| Formula | Space group | Functional | Shear modulus G [GPa] | Young's modulus of elasticity [GPa] |
|---|---|---|---|---|
| Na2TcF6 | P42/mnm | r2SCAN | 16 | 43 |
| HfNiGa | P-62m | PBE | 82.3 | 208 |
| cubic Ti3Sb | - | PBE | 24 | 67 |
| hexagonal Tl2Eu | P63/mmc | r2SCAN | 23 | 57 |